{"compound": "FeAl6Si2(10-10) surface", "space_group": "P-62m", "system": "5.8 Å film", "method": "HSE06", "net spin moment [μ_B/atom]": 0.23}
{"compound": "RuCoGa2(110) surface", "space_group": "Fm-3m", "system": "6.2 Å film", "method": "PBEsol", "remark": "doubtful", "net spin moment [μ_B/atom]": 0.17}
{"compound": "Ti2Nb2Mo2CoCu", "space_group": "P-4m2", "method": "MS-B86bl", "net spin moment [μ_B/atom]": 0.13}
{"compound": "L21 MnCu2Al", "method": "TM", "net spin moment [μ_B/atom]": 0.89, "experiment": "saturation moment per atom 1 μB (extrapolated to 0 K)"}
{"compound": "ilmenite-type NaMnCl3", "method": "r2SCAN", "net spin moment [μ_B/atom]": 1.00}
{"compound": "CrRh3", "space_group": "Pm-3m", "method": "PBEsol", "net spin moment [μ_B/atom]": 0.29}
{"compound": "Ru2Co", "space_group": "P-3m1", "method": "HSE06", "net spin moment [μ_B/atom]": 1.10}
{"compound": "Co3Ni", "space_group": "P-6m2", "method": "optPBE-vdW", "net spin moment [μ_B/atom]": 1.31}